thermal ALD of rhodium films on the (111) face of rhodium by successive exposures to [Rh(η5-C5H4Et)(η4-1,3-cyclohexadiene)], O₂ and NH₃, doses: 10 Pa for 2 s then 100 Pa for 10 s then 100 Pa for 10 s, with 5 s purges, chd: 1,3-cyclohexadiene / a mean-field microkinetic model on RPBE//rev-vdW-DF2 (worse than guessing on published processes) (remark: this model missed its lab check; depends on steps whose barriers are unknown; the model has no sink for the precursor's carbon, so any that stays limits growth; etching; that may be false, as this functional puts deposition too far uphill; the outcome rests on a by-product's vapour pressure, which is very unsure; etching may be this functional's error) / net Rh deposition per ALD cycle at 400 °C -1.5 atoms/nm²
AB-type thermal ALD process (A = Rh(acac)3, B = SiH₃Cl) for RhSi on Si-terminated MnP-type RhSi(011) (lattice constants b < a < c), doses: 10 Pa for 2 s then 100 Pa for 10 s, with 5 s purges, acac: acetylacetonate / a mean-field microkinetic model on r2SCAN+rVV10//rev-vdW-DF2 (worse than guessing on published processes) (remark: this model missed its lab check; growth from the precursor alone may be false; the model has no sink for the precursor's carbon, so any that stays limits growth; some by-products' volatility is assumed; no growth of RhSi, with solid C favoured; that may be false, as this functional puts deposition too far uphill; not yet steady) / net Rh deposition per ALD cycle at 200 °C 0.00 atoms/nm² / net Si deposition per ALD cycle at 200 °C 0.00 atoms/nm²